First-principles data

| Formula | Space group | Theory | Remark | Computed extent of unoccupied surface states into the band gap [eV] | Computed band gap narrowing due to occupied surface states [eV] | Computed energy range of the band gap covered by surface states [eV] |
|---|---|---|---|---|---|---|
| Zn2Be4SeS5 | P1 | a search for surface states (r2SCAN+rVV10) | may differ on a face or cut of like energy | 0.12 | 0.00 | 0.12 |
| BaC2 | P3121 | a search for surface states (r2SCAN) | - | 0.00 | 0.22 | 0.22 |
| Be3TeSe2 | Imm2 | a search for surface states (r2SCAN+rVV10) | may differ on a face or cut of like energy | 0.21 | 0.00 | 0.21 |
| BeSi4O9 | C2 | a search for surface states (r2SCAN) | - | 0.43 | 0.00 | 0.43 |
| SrCa2Pb4S7 | I4/mmm | a search for surface states (r2SCAN+rVV10) | - | 0.00 | 0.01 | 0.01 |
| Ga2GeO5 | Pnnm | a search for surface states (r2SCAN) | - | 0.00 | 1.49 | 1.49 |
| Mg2Be6Te3Se5 | P1 | a search for surface states (r2SCAN+rVV10) | may differ on a face or cut of like energy | 0.12 | 0.00 | 0.12 |
| Cu3Ga3Si5P8S4 | P1 | a search for surface states (r2SCAN) | may differ on a face or cut of like energy; a learned potential puts a cut that couldn't be used 0.08 J/m² lower | 0.96 | 0.42 | 1.38 |